Computed values

At the DFT (PBEsol) level, Sc2C (space group I41/amd) (on the lattice of Sc2O) shows a ρ × λ parallel to the c axis of 22.96 10⁻¹⁶ Ω m².